Relaxed structures from a DFT study of a neutral Ga atom on Si's site in H-covered Si(001)-2×1

They can include metastable forms, forms that only their symmetry keeps from distorting, and reference structures, such as a clean host or a free molecule. Many lattices were held, and may come from another functional. Learned potentials proposed many of the starting structures, and made any amorphous part.

A slab (1 Ga, 48 H and 223 Si atoms, net moment 1 μB), relaxed in r2SCAN+rVV10 with the first 64 atoms held:
272
Lattice="15.3748 0 0 0 15.3748 0 0 0 32.5" pbc="T T F"
H 1.133 1.922 6
H 2.711 1.922 6
H 4.977 1.922 6
H 6.554 1.922 6
H 8.82 1.922 6
H 10.398 1.922 6
H 12.664 1.922 6
H 14.242 1.922 6
H 1.133 5.766 6
H 2.711 5.766 6
H 4.977 5.766 6
H 6.554 5.766 6
H 8.82 5.766 6
H 10.398 5.766 6
H 12.664 5.766 6
H 14.242 5.766 6
H 1.133 9.609 6
H 2.711 9.609 6
H 4.977 9.609 6
H 6.554 9.609 6
H 8.82 9.609 6
H 10.398 9.609 6
H 12.664 9.609 6
H 14.242 9.609 6
H 1.133 13.453 6
H 2.711 13.453 6
H 4.977 13.453 6
H 6.554 13.453 6
H 8.82 13.453 6
H 10.398 13.453 6
H 12.664 13.453 6
H 14.242 13.453 6
Si 0 1.922 6.968
Si 3.844 1.922 6.968
Si 7.687 1.922 6.968
Si 11.531 1.922 6.968
Si 0 5.766 6.968
Si 3.844 5.766 6.968
Si 7.687 5.766 6.968
Si 11.531 5.766 6.968
Si 0 9.609 6.968
Si 3.844 9.609 6.968
Si 7.687 9.609 6.968
Si 11.531 9.609 6.968
Si 0 13.453 6.968
Si 3.844 13.453 6.968
Si 7.687 13.453 6.968
Si 11.531 13.453 6.968
Si 0 0 8.327
Si 3.844 0 8.327
Si 7.687 0 8.327
Si 11.531 0 8.327
Si 0 3.844 8.327
Si 3.844 3.844 8.327
Si 7.687 3.844 8.327
Si 11.531 3.844 8.327
Si 0 7.687 8.327
Si 3.844 7.687 8.327
Si 7.687 7.687 8.327
Si 11.531 7.687 8.327
Si 0 11.531 8.327
Si 3.844 11.531 8.327
Si 7.687 11.531 8.327
Si 11.531 11.531 8.327
Si 5.766 0 9.687
Si 9.609 0 9.681
Si 1.923 3.844 9.68
Si 5.766 3.844 9.687
Si 9.609 3.844 9.681
Si 13.454 3.842 9.686
Si 1.923 7.687 9.68
Si 5.766 7.686 9.687
Si 9.61 7.686 9.681
Si 13.454 7.687 9.686
Si 1.922 11.533 9.678
Si 5.766 11.53 9.687
Si 9.609 11.531 9.68
Si 13.454 11.533 9.684
Si 1.922 15.373 9.679
Si 13.454 15.371 9.684
Si 1.92 1.921 11.032
Si 5.765 1.922 11.047
Si 9.607 1.922 11.035
Si 13.455 1.918 11.04
Si 1.922 5.765 11.036
Si 5.767 5.765 11.048
Si 9.608 5.765 11.036
Si 13.452 5.765 11.045
Si 1.918 9.611 11.03
Si 5.765 9.609 11.047
Si 9.607 9.609 11.034
Si 13.454 9.612 11.04
Si 1.919 13.453 11.035
Si 5.762 13.453 11.046
Si 9.606 13.453 11.035
Si 13.449 13.452 11.046
Si 0.007 1.919 12.396
Si 3.835 1.918 12.396
Si 7.693 1.925 12.402
Si 11.528 1.916 12.389
Si 0.007 5.763 12.398
Si 3.84 5.764 12.402
Si 7.695 5.764 12.402
Si 11.525 5.764 12.398
Si 0.006 9.608 12.395
Si 3.833 9.613 12.392
Si 7.693 9.603 12.401
Si 11.528 9.613 12.389
Si 0.003 13.452 12.396
Si 3.834 13.453 12.398
Si 7.691 13.452 12.398
Si 11.52 13.452 12.398
Si 11.521 3.834 13.745
Si 3.823 7.695 13.75
Si 11.519 7.696 13.744
Si 3.827 0 13.756
Si 7.692 0.001 13.755
Si 11.513 0 13.754
Si 0.009 3.84 13.754
Si 3.828 3.839 13.755
Si 7.698 3.846 13.764
Si 0.006 7.687 13.753
Si 7.697 7.684 13.763
Si 0.005 11.53 13.753
Si 3.826 11.531 13.754
Si 7.692 11.529 13.754
Si 11.513 11.53 13.754
Si 0.005 15.373 13.754
Si 5.76 0 15.092
Si 9.602 0 15.137
Si 1.92 3.84 15.138
Si 5.762 3.846 15.097
Si 9.623 3.845 15.131
Si 13.451 3.841 15.087
Si 1.918 7.683 15.136
Si 5.756 7.683 15.089
Si 9.622 7.678 15.13
Si 13.449 7.685 15.086
Si 1.915 11.527 15.135
Si 5.76 11.529 15.09
Si 9.602 11.524 15.136
Si 13.446 11.528 15.088
Si 1.915 15.371 15.135
Si 13.447 15.373 15.088
Si 5.76 1.922 16.443
Si 13.444 1.92 16.436
Si 5.72 5.772 16.427
Si 13.453 5.763 16.436
Si 5.756 9.608 16.437
Si 13.442 9.606 16.435
Si 5.757 13.452 16.436
Si 13.443 13.451 16.435
Si 1.913 1.917 16.503
Si 9.595 1.925 16.502
Si 1.903 5.762 16.505
Si 9.619 5.765 16.486
Si 1.911 9.606 16.501
Si 9.594 9.601 16.499
Si 1.913 13.45 16.501
Si 9.599 13.45 16.499
Si 3.869 1.918 17.827
Si 7.646 1.903 17.842
Si 11.554 1.916 17.823
Si 15.331 1.917 17.825
Ga 7.66 5.748 17.833
Si 3.859 5.76 17.82
Si 11.565 5.757 17.806
Si 15.332 5.761 17.826
Si 3.868 9.603 17.825
Si 7.643 9.614 17.837
Si 11.552 9.602 17.821
Si 15.329 9.604 17.824
Si 3.868 13.448 17.826
Si 7.644 13.447 17.826
Si 11.554 13.447 17.823
Si 15.331 13.448 17.825
Si 3.881 3.84 19.185
Si 7.607 3.81 19.196
Si 11.555 3.842 19.176
Si 15.31 3.838 19.183
Si 3.876 7.682 19.183
Si 7.601 7.713 19.189
Si 11.554 7.677 19.173
Si 15.308 7.683 19.182
Si 3.878 11.527 19.183
Si 7.622 11.536 19.18
Si 11.564 11.524 19.178
Si 15.312 11.526 19.181
Si 3.88 15.37 19.184
Si 7.625 15.359 19.183
Si 11.565 15.369 19.18
Si 15.313 15.37 19.183
Si 1.909 3.835 20.438
Si 9.585 3.817 20.436
Si 1.906 7.682 20.438
Si 9.582 7.681 20.428
Si 1.907 11.524 20.439
Si 9.594 11.519 20.436
Si 1.909 15.367 20.44
Si 9.596 15.363 20.439
Si 5.752 3.817 20.647
Si 13.432 3.835 20.631
Si 5.749 7.693 20.644
Si 13.43 7.68 20.629
Si 5.75 11.523 20.639
Si 13.437 11.523 20.633
Si 5.751 15.366 20.641
Si 13.438 15.368 20.634
Si 9.583 5.753 21.74
Si 1.907 1.914 21.761
Si 9.602 1.906 21.766
Si 1.904 5.759 21.756
Si 1.904 9.603 21.76
Si 9.595 9.6 21.757
Si 1.903 13.445 21.759
Si 9.594 13.441 21.757
Si 5.739 1.908 22.048
Si 13.434 1.914 22.03
Si 5.747 5.757 22.024
Si 13.43 5.758 22.024
Si 5.737 9.607 22.044
Si 13.433 9.601 22.027
Si 5.745 13.445 22.036
Si 13.433 13.445 22.027
Si 11.393 5.754 23.243
Si 0.094 1.914 23.256
Si 3.707 1.906 23.273
Si 7.785 1.909 23.259
Si 11.407 1.905 23.268
Si 0.092 5.758 23.252
Si 3.714 5.757 23.256
Si 7.782 5.754 23.251
Si 0.092 9.601 23.256
Si 3.706 9.607 23.27
Si 7.783 9.598 23.255
Si 11.403 9.601 23.259
Si 0.09 13.445 23.255
Si 3.708 13.444 23.265
Si 7.784 13.442 23.258
Si 11.401 13.441 23.258
Si 0.697 3.837 24.474
Si 3.102 3.838 24.478
Si 8.391 3.834 24.473
Si 10.796 3.835 24.471
Si 0.696 7.678 24.473
Si 3.102 7.677 24.477
Si 8.391 7.675 24.471
Si 10.795 7.674 24.469
Si 0.69 11.524 24.477
Si 3.093 11.526 24.485
Si 8.392 11.519 24.475
Si 10.797 11.521 24.479
Si 0.69 15.365 24.478
Si 3.093 15.362 24.487
Si 8.393 15.363 24.479
Si 10.799 15.359 24.484
H 0.155 3.838 25.865
H 3.635 3.843 25.872
H 7.857 3.836 25.867
H 11.335 3.848 25.863
H 0.156 7.678 25.865
H 3.635 7.674 25.871
H 7.857 7.675 25.865
H 11.336 7.667 25.86
H 0.144 11.526 25.867
H 3.628 11.529 25.879
H 7.854 11.52 25.867
H 11.334 11.525 25.871
H 11.333 15.347 25.878
H 0.142 15.364 25.866
H 3.627 15.356 25.881
H 7.854 15.357 25.871

A slab (1 Ga, 48 H and 223 Si atoms, net moment 1 μB), relaxed in r2SCAN+rVV10 with the first 64 atoms held:
272
Lattice="15.3748 0 0 0 15.3748 0 0 0 32.5" pbc="T T F"
H 1.133 1.922 6
H 2.711 1.922 6
H 4.977 1.922 6
H 6.554 1.922 6
H 8.82 1.922 6
H 10.398 1.922 6
H 12.664 1.922 6
H 14.242 1.922 6
H 1.133 5.766 6
H 2.711 5.766 6
H 4.977 5.766 6
H 6.554 5.766 6
H 8.82 5.766 6
H 10.398 5.766 6
H 12.664 5.766 6
H 14.242 5.766 6
H 1.133 9.609 6
H 2.711 9.609 6
H 4.977 9.609 6
H 6.554 9.609 6
H 8.82 9.609 6
H 10.398 9.609 6
H 12.664 9.609 6
H 14.242 9.609 6
H 1.133 13.453 6
H 2.711 13.453 6
H 4.977 13.453 6
H 6.554 13.453 6
H 8.82 13.453 6
H 10.398 13.453 6
H 12.664 13.453 6
H 14.242 13.453 6
Si 0 1.922 6.968
Si 3.844 1.922 6.968
Si 7.687 1.922 6.968
Si 11.531 1.922 6.968
Si 0 5.766 6.968
Si 3.844 5.766 6.968
Si 7.687 5.766 6.968
Si 11.531 5.766 6.968
Si 0 9.609 6.968
Si 3.844 9.609 6.968
Si 7.687 9.609 6.968
Si 11.531 9.609 6.968
Si 0 13.453 6.968
Si 3.844 13.453 6.968
Si 7.687 13.453 6.968
Si 11.531 13.453 6.968
Si 0 0 8.327
Si 3.844 0 8.327
Si 7.687 0 8.327
Si 11.531 0 8.327
Si 0 3.844 8.327
Si 3.844 3.844 8.327
Si 7.687 3.844 8.327
Si 11.531 3.844 8.327
Si 0 7.687 8.327
Si 3.844 7.687 8.327
Si 7.687 7.687 8.327
Si 11.531 7.687 8.327
Si 0 11.531 8.327
Si 3.844 11.531 8.327
Si 7.687 11.531 8.327
Si 11.531 11.531 8.327
Si 1.922 0.001 9.68
Si 5.765 0.002 9.686
Si 13.453 -0.001 9.687
Si 1.922 3.846 9.68
Si 5.761 3.844 9.682
Si 9.614 3.841 9.676
Si 13.452 3.845 9.687
Si 1.922 7.688 9.681
Si 5.766 7.689 9.691
Si 9.607 7.687 9.686
Si 13.452 7.687 9.687
Si 1.922 11.53 9.68
Si 5.76 11.535 9.681
Si 9.612 11.532 9.677
Si 13.452 11.529 9.687
Si 9.61 15.373 9.68
Si 1.923 1.923 11.034
Si 5.767 1.925 11.047
Si 9.609 1.921 11.035
Si 13.453 1.922 11.045
Si 1.924 5.767 11.037
Si 5.772 5.759 11.045
Si 9.602 5.755 11.034
Si 13.449 5.766 11.049
Si 1.923 9.61 11.036
Si 5.771 9.621 11.043
Si 9.601 9.616 11.037
Si 13.448 9.608 11.049
Si 1.922 13.453 11.034
Si 5.768 13.454 11.046
Si 9.609 13.451 11.036
Si 13.452 13.451 11.045
Si 0.007 1.923 12.396
Si 3.838 1.925 12.397
Si 7.695 1.913 12.401
Si 11.525 1.922 12.397
Si 7.692 5.743 12.388
Si 0.006 5.767 12.396
Si 3.842 5.772 12.398
Si 11.518 5.771 12.399
Si 0.005 9.608 12.396
Si 3.84 9.608 12.397
Si 7.687 9.633 12.389
Si 11.517 9.604 12.4
Si 0.007 13.452 12.396
Si 3.838 13.454 12.396
Si 7.694 13.462 12.401
Si 11.524 13.451 12.398
Si 7.7 3.837 13.742
Si 7.699 11.538 13.742
Si 0.011 0 13.753
Si 3.833 0.002 13.753
Si 7.699 0 13.756
Si 11.52 0 13.753
Si 0.011 3.845 13.753
Si 3.835 3.848 13.753
Si 11.519 3.846 13.753
Si 0.01 7.687 13.756
Si 3.821 7.69 13.768
Ga 7.705 7.687 13.763
Si 11.529 7.687 13.771
Si 0.01 11.53 13.754
Si 3.835 11.531 13.753
Si 11.518 11.528 13.754
Si 1.922 0.001 15.132
Si 5.765 0.001 15.089
Si 9.611 0 15.135
Si 13.453 0 15.088
Si 1.923 3.845 15.132
Si 5.769 3.848 15.085
Si 9.607 3.849 15.132
Si 13.452 3.844 15.087
Si 1.91 7.689 15.131
Si 5.735 7.69 15.096
Si 9.634 7.686 15.149
Si 13.461 7.687 15.086
Si 1.922 11.532 15.132
Si 5.769 11.529 15.086
Si 9.606 11.525 15.133
Si 13.452 11.531 15.088
Si 5.765 1.926 16.433
Si 13.453 1.922 16.435
Si 5.758 5.772 16.434
Si 13.454 5.766 16.437
Si 5.757 9.605 16.436
Si 13.454 9.609 16.437
Si 5.765 13.451 16.433
Si 13.453 13.452 16.435
Si 1.921 1.923 16.498
Si 9.61 1.925 16.496
Si 1.923 5.766 16.499
Si 9.627 5.77 16.504
Si 1.923 9.61 16.5
Si 9.626 9.604 16.504
Si 9.61 13.45 16.496
Si 1.921 13.453 16.498
Si 3.877 1.923 17.823
Si 7.654 1.924 17.821
Si 11.565 1.922 17.824
Si 15.341 1.923 17.824
Si 3.876 5.759 17.827
Si 7.657 5.769 17.811
Si 11.571 5.756 17.833
Si 15.342 5.764 17.824
Si 3.875 9.618 17.829
Si 7.656 9.607 17.812
Si 11.57 9.618 17.832
Si 15.342 9.612 17.824
Si 3.877 13.454 17.823
Si 7.654 13.452 17.821
Si 11.565 13.453 17.824
Si 15.341 13.454 17.824
Si 3.893 0.001 19.179
Si 7.64 0.001 19.177
Si 11.581 0 19.18
Si 15.326 0.001 19.181
Si 3.89 3.84 19.184
Si 7.641 3.849 19.174
Si 11.587 3.838 19.188
Si 15.328 3.843 19.183
Si 3.896 7.688 19.176
Si 7.642 7.688 19.173
Si 11.582 7.687 19.178
Si 15.329 7.688 19.179
Si 3.89 11.536 19.185
Si 7.641 11.527 19.174
Si 11.587 11.536 19.188
Si 15.328 11.533 19.183
Si 1.922 0.001 20.436
Si 9.609 0.001 20.435
Si 1.921 3.841 20.441
Si 9.61 3.845 20.434
Si 1.925 7.688 20.434
Si 9.61 7.688 20.432
Si 1.921 11.535 20.442
Si 9.61 11.532 20.434
Si 5.767 0.001 20.632
Si 13.454 0.001 20.636
Si 5.769 3.845 20.631
Si 13.458 3.84 20.641
Si 5.77 7.688 20.63
Si 13.454 7.688 20.634
Si 5.769 11.532 20.631
Si 13.458 11.536 20.641
Si 1.922 1.92 21.76
Si 9.61 1.923 21.755
Si 1.924 5.767 21.755
Si 9.611 5.767 21.753
Si 1.925 9.609 21.755
Si 9.611 9.609 21.753
Si 1.922 13.457 21.759
Si 9.61 13.454 21.754
Si 5.768 1.923 22.027
Si 13.457 1.92 22.036
Si 5.768 5.767 22.026
Si 13.456 5.767 22.03
Si 5.769 9.609 22.026
Si 13.456 9.61 22.03
Si 5.769 13.453 22.027
Si 13.457 13.456 22.035
Si 0.116 1.92 23.263
Si 3.735 1.921 23.256
Si 7.802 1.923 23.256
Si 11.419 1.922 23.257
Si 0.116 5.768 23.256
Si 3.734 5.766 23.254
Si 7.802 5.767 23.255
Si 11.419 5.766 23.255
Si 0.116 9.61 23.257
Si 3.735 9.609 23.254
Si 7.803 9.61 23.254
Si 11.419 9.61 23.255
Si 0.116 13.457 23.263
Si 3.734 13.453 23.255
Si 7.802 13.455 23.256
Si 11.419 13.454 23.256
Si 0.727 0.001 24.483
Si 3.131 0 24.476
Si 8.407 0.001 24.475
Si 10.811 0.001 24.475
Si 0.723 3.846 24.475
Si 3.128 3.844 24.473
Si 8.408 3.845 24.474
Si 10.813 3.845 24.474
Si 0.724 7.689 24.475
Si 3.129 7.688 24.473
Si 8.408 7.689 24.473
Si 10.813 7.688 24.473
Si 0.724 11.532 24.475
Si 3.129 11.531 24.473
Si 8.408 11.532 24.473
Si 10.813 11.532 24.473
H 0.191 0.001 25.876
H 3.673 0 25.867
H 7.869 0.001 25.867
H 11.35 0 25.867
H 0.188 3.848 25.868
H 3.666 3.845 25.866
H 7.872 3.845 25.867
H 11.35 3.845 25.866
H 0.187 7.689 25.868
H 3.667 7.688 25.865
H 7.872 7.689 25.866
H 11.35 7.689 25.866
H 0.188 11.53 25.868
H 3.666 11.531 25.865
H 7.872 11.532 25.866
H 11.35 11.532 25.866

A slab (1 Ga, 47 H and 223 Si atoms), relaxed in r2SCAN+rVV10 with the first 64 atoms held:
271
Lattice="15.3748 0 0 0 15.3748 0 0 0 32.5" pbc="T T F"
H 1.133 1.922 6
H 2.711 1.922 6
H 4.977 1.922 6
H 6.554 1.922 6
H 8.82 1.922 6
H 10.398 1.922 6
H 12.664 1.922 6
H 14.242 1.922 6
H 1.133 5.766 6
H 2.711 5.766 6
H 4.977 5.766 6
H 6.554 5.766 6
H 8.82 5.766 6
H 10.398 5.766 6
H 12.664 5.766 6
H 14.242 5.766 6
H 1.133 9.609 6
H 2.711 9.609 6
H 4.977 9.609 6
H 6.554 9.609 6
H 8.82 9.609 6
H 10.398 9.609 6
H 12.664 9.609 6
H 14.242 9.609 6
H 1.133 13.453 6
H 2.711 13.453 6
H 4.977 13.453 6
H 6.554 13.453 6
H 8.82 13.453 6
H 10.398 13.453 6
H 12.664 13.453 6
H 14.242 13.453 6
Si 0 1.922 6.968
Si 3.844 1.922 6.968
Si 7.687 1.922 6.968
Si 11.531 1.922 6.968
Si 0 5.766 6.968
Si 3.844 5.766 6.968
Si 7.687 5.766 6.968
Si 11.531 5.766 6.968
Si 0 9.609 6.968
Si 3.844 9.609 6.968
Si 7.687 9.609 6.968
Si 11.531 9.609 6.968
Si 0 13.453 6.968
Si 3.844 13.453 6.968
Si 7.687 13.453 6.968
Si 11.531 13.453 6.968
Si 0 0 8.327
Si 3.844 0 8.327
Si 7.687 0 8.327
Si 11.531 0 8.327
Si 0 3.844 8.327
Si 3.844 3.844 8.327
Si 7.687 3.844 8.327
Si 11.531 3.844 8.327
Si 0 7.687 8.327
Si 3.844 7.687 8.327
Si 7.687 7.687 8.327
Si 11.531 7.687 8.327
Si 0 11.531 8.327
Si 3.844 11.531 8.327
Si 7.687 11.531 8.327
Si 11.531 11.531 8.327
Si 1.922 0 9.68
Si 5.766 0 9.686
Si 9.609 0 9.679
Si 13.453 0 9.686
Si 1.922 3.844 9.68
Si 5.766 3.844 9.685
Si 9.609 3.844 9.679
Si 13.453 3.844 9.685
Si 1.922 7.687 9.679
Si 5.766 7.687 9.686
Si 9.609 7.688 9.679
Si 13.453 7.688 9.686
Si 1.922 11.531 9.68
Si 5.766 11.531 9.685
Si 9.609 11.531 9.679
Si 13.453 11.531 9.685
Si 1.922 1.922 11.034
Si 5.766 1.922 11.044
Si 9.609 1.922 11.033
Si 13.452 1.923 11.044
Si 1.922 5.766 11.033
Si 5.766 5.766 11.045
Si 9.61 5.766 11.033
Si 13.453 5.766 11.045
Si 1.922 9.609 11.033
Si 5.766 9.609 11.045
Si 9.61 9.609 11.033
Si 13.453 9.609 11.045
Si 1.922 13.453 11.034
Si 5.766 13.453 11.044
Si 9.61 13.453 11.033
Si 13.453 13.452 11.044
Si 0.005 1.923 12.396
Si 3.838 1.923 12.396
Si 7.695 1.922 12.396
Si 11.524 1.923 12.396
Si 0.007 5.766 12.396
Si 3.837 5.766 12.396
Si 7.695 5.766 12.396
Si 11.524 5.767 12.396
Si 0.007 9.609 12.395
Si 3.838 9.61 12.396
Si 7.695 9.609 12.396
Si 11.524 9.61 12.396
Si 0.006 13.452 12.396
Si 3.838 13.453 12.396
Si 7.695 13.452 12.396
Si 11.524 13.453 12.396
Si 0.008 0 13.751
Si 3.836 0.001 13.752
Si 7.699 0 13.752
Si 11.52 0.001 13.753
Si 0.01 3.845 13.754
Si 3.834 3.845 13.754
Si 7.699 3.844 13.754
Si 11.52 3.845 13.754
Si 0.011 7.688 13.754
Si 3.834 7.688 13.754
Si 7.699 7.687 13.754
Si 11.521 7.688 13.754
Si 0.01 11.53 13.754
Si 3.834 11.531 13.754
Si 7.699 11.53 13.754
Si 11.52 11.531 13.754
Si 1.921 0.001 15.126
Si 5.769 0 15.089
Si 9.61 0 15.133
Si 13.451 0.001 15.089
Si 1.923 3.846 15.133
Si 5.767 3.845 15.089
Si 9.61 3.845 15.135
Si 13.452 3.846 15.09
Si 1.923 7.689 15.132
Si 5.767 7.688 15.089
Si 9.61 7.688 15.135
Si 13.453 7.689 15.09
Si 1.923 11.531 15.132
Si 5.767 11.53 15.089
Si 9.61 11.53 15.135
Si 13.452 11.53 15.09
Si 5.769 1.923 16.437
Si 13.452 1.924 16.437
Si 5.768 5.767 16.439
Si 13.451 5.768 16.44
Si 5.769 9.609 16.439
Si 13.451 9.609 16.44
Si 5.769 13.452 16.437
Si 13.452 13.452 16.437
Si 1.921 1.92 16.493
Si 9.61 1.922 16.5
Si 1.923 5.768 16.5
Si 9.61 5.767 16.503
Si 1.924 9.609 16.5
Si 9.611 9.609 16.503
Si 1.921 13.457 16.493
Si 9.61 13.453 16.499
Si 3.875 1.918 17.818
Si 7.657 1.925 17.828
Si 11.563 1.925 17.827
Si 15.343 1.921 17.821
Si 3.879 5.767 17.826
Si 7.656 5.768 17.83
Si 11.563 5.77 17.833
Si 15.342 5.767 17.825
Si 3.879 9.609 17.826
Si 7.656 9.608 17.831
Si 11.563 9.606 17.833
Si 15.343 9.61 17.825
Si 11.564 13.45 17.827
Si 3.875 13.457 17.817
Si 7.658 13.451 17.828
Si 15.343 13.456 17.821
Si 3.892 0 19.18
Si 7.641 0.001 19.182
Si 11.583 0 19.179
Si 15.329 0.001 19.181
Si 3.887 3.838 19.172
Si 7.643 3.847 19.189
Si 11.576 3.847 19.189
Si 15.329 3.841 19.176
Si 3.896 7.688 19.188
Si 7.642 7.688 19.194
Si 11.572 7.688 19.201
Si 15.326 7.689 19.183
Si 3.887 11.539 19.173
Si 7.644 11.529 19.189
Si 11.577 11.528 19.189
Si 15.33 11.536 19.177
Si 1.924 0.001 20.439
Si 9.614 0 20.433
Si 1.922 3.842 20.436
Si 1.922 7.689 20.439
Si 1.922 11.535 20.436
Si 9.61 3.853 20.457
Si 9.601 7.688 20.47
Si 9.611 11.523 20.457
Si 5.766 0.001 20.635
Si 13.456 0.001 20.635
Si 5.755 3.834 20.623
Si 13.46 3.839 20.63
Si 5.77 7.689 20.648
Si 13.456 7.688 20.643
Si 5.756 11.543 20.624
Si 13.46 11.538 20.63
Si 1.924 1.923 21.758
Si 9.614 1.918 21.758
Si 1.921 5.764 21.755
Si 9.604 5.77 21.805
Si 1.921 9.613 21.756
Si 9.604 9.606 21.805
Si 1.924 13.455 21.758
Si 9.614 13.457 21.758
Si 5.766 1.921 22.03
Si 13.458 1.921 22.03
Si 5.751 5.745 22.019
Si 13.464 5.754 22.025
Si 5.751 9.632 22.019
Si 13.464 9.622 22.025
Si 5.766 13.456 22.031
Si 13.459 13.456 22.03
Si 0.116 1.922 23.26
Si 3.733 1.922 23.26
Si 7.804 1.903 23.255
Si 11.425 1.919 23.257
Si 7.744 5.682 23.285
Si 0.117 5.763 23.258
Si 3.727 5.762 23.255
Si 11.452 5.764 23.277
Si 0.117 9.614 23.258
Si 3.727 9.616 23.256
Si 11.452 9.611 23.277
Si 7.744 9.694 23.286
Si 0.116 13.455 23.26
Si 3.733 13.455 23.26
Si 7.804 13.473 23.255
Si 11.425 13.457 23.257
Ga 8.558 7.688 24.23
Si 0.722 0.001 24.479
Si 3.126 0.001 24.479
Si 8.413 0.001 24.479
Si 10.817 0.001 24.479
Si 0.721 3.843 24.479
Si 3.125 3.843 24.478
Si 8.42 3.796 24.487
Si 10.824 3.837 24.482
Si 0.722 7.689 24.472
Si 3.128 7.689 24.469
Si 10.972 7.688 24.534
Si 0.721 11.534 24.479
Si 3.125 11.534 24.479
Si 10.825 11.539 24.482
Si 8.421 11.581 24.487
H 0.185 0.001 25.871
H 3.663 0.002 25.872
H 7.872 0.001 25.87
H 11.356 0.001 25.871
H 0.183 3.843 25.871
H 3.664 3.846 25.87
H 7.888 3.786 25.881
H 11.354 3.82 25.878
H 0.19 7.688 25.866
H 3.663 7.688 25.863
H 11.54 7.688 25.913
H 0.182 11.534 25.872
H 3.664 11.532 25.871
H 7.889 11.59 25.881
H 11.355 11.556 25.878
